Q: What does DFT-PBEsol give for the band of the C-C stretch of CH bonded to two C and Hf (mixed with the bend of CH bonded to two C and Hf; the highest in wavenumber of 3 such; 2 modes per cell) at the reacting site after the step O-H* + Hf(MeCp)2Me(OMe) → O-Hf(MeCp)2(OMe)* + CH4 on α-cristobalite SiO2(101) with 4.9 single silanols per nm² (1.6 nm² cell) (remark: such values missed their lab check in r2SCAN+rVV10; the product may have lower forms)?
A: The intensity-weighted average harmonic wavenumber is 1499 cm⁻¹.

Q: What does DFT-PBEsol give for the band of the antisymmetric C-H stretch of CH3 bonded to C (6 modes per cell) at the reacting site after the step Si-H* + Hf(NEtMe)4 → Si-Hf(NEtMe)3* + HNEtMe on (111) face of silicon with one hydrogen atom chemisorbed on each outermost atom (cell area 1.2 nm²) (remark: the product may have lower forms)?
A: The intensity-weighted average harmonic wavenumber is 3027 cm⁻¹.